Task: estimate the rev-vdW-DF2 result for the reaction MoO2(acac)2* → MoO2(CH3C(O)CHC(CH2)O)(acac)* + H* on Mo(321) precovered with 1.2 acac per nm² (1.67 nm² cell, acac: acetylacetonate).
Answer: transition-state C–H bond length for the bond being broken 1.48 Å, ν‡ (magnitude of the imaginary frequency, fixed slab) 983 cm-1, net adsorbate charge at the transition state from Bader analysis -2.85 e and ZPVE correction to the forward barrier height -0.13 eV